Calculated properties

We ran r2SCAN+rVV10 on the reaction N-H* + HfCl4 → N-HfCl3* + HCl at a full inhibitor layer of HCOOH (bound by HCOOH + NH2* → CHO2* + NH3; 4.3 per nm²) on amorphous Si$_{3}$N$_{4}$ with 4.3×10¹⁴ cm⁻² NH$_{2}$ and 4.3×10¹⁴ cm⁻² NH (1.16 nm² supercell) (remark: one patch of a glass that a learned potential made; the slab has a lower form) and found that its transition-state Bader charge of the reacting N atom is -2.10 e, its transition-state Bader charge of the reacting H atom is 0.39 e, its transition-state Bader charge of the reacting Hf atom is 2.44 e and its transition-state Bader charge of the reacting Cl atom is -0.47 e.